{"formula": "interstitial H in amorphous In-Ge oxide (In:Ge = 5:1)", "case": "mean over sites", "xc": "DD-PBE0", "remark": "a learned potential made the glass; not checked against measurements", "(+1/-1) CTL below the CBM (hydridic H only at charge -1) [eV]": -0.97}
{"formula": "substitutional F on the O site in amorphous In-Ga-O (In:Ga = 1:5)", "case": "at an O site with original Ga–O bond lengths of 1.89, 1.93, 2.06 and 2.28 Å", "xc": "HISS", "remark": "a learned potential made the glass; not checked against measurements; one site in one model; one of its charges may have a lower form; includes a lasting rearrangement of the glass", "charge-state transition level (-1/+1) under the CBM [eV]": -0.76}